Calculated properties

* Ag2HfTe3 [C2/m]: r2SCAN+rVV10 theoretical smallest direct band-gap energy Eg,dir 0.76 eV
* ZrSnO4 [P2/c]: HSE06 theoretical smallest direct band-gap energy Eg,dir 5.47 eV, theoretical Eg (with SOC) 5.30 eV, mass density 6.25 g/cm^3, decomposition energy ΔEd (compound minus competing phases) 37 meV/atom
* Ga4GeS4 [Pa-3]: HSE06 theoretical smallest direct band-gap energy Eg,dir 2.82 eV, theoretical Eg (with SOC) 2.78 eV, mass density 4.13 g/cm^3, decomposition energy ΔEd (compound minus competing phases) 12 meV/atom
* palmierite-type barium orthovanadate: HSE06 theoretical smallest direct band-gap energy Eg,dir 5.64 eV, mass density 5.15 g/cm^3, decomposition energy ΔEd (compound minus competing phases) -124 meV/atom [lab value: optical gap = 4.0 eV (rhombohedral, fundamental absorption boundary, optical absorption), density = 5.14 g/cm³]
* RbCO2N4 [P-1]: HSE06 theoretical smallest direct band-gap energy Eg,dir 2.95 eV, mass density 2.21 g/cm^3, decomposition energy ΔEd (compound minus competing phases) 710 meV/atom
* CdClF [R-3m]: HSE06 theoretical smallest direct band-gap energy Eg,dir 4.60 eV
* InGaO2 [Pbca]: HSE06 theoretical smallest direct band-gap energy Eg,dir 1.39 eV
* YBi(PO4)2 [I-4m2]: HSE06 theoretical smallest direct band-gap energy Eg,dir 6.26 eV, theoretical Eg (with SOC) 4.98 eV, mass density 5.39 g/cm^3, decomposition energy ΔEd (compound minus competing phases) 24 meV/atom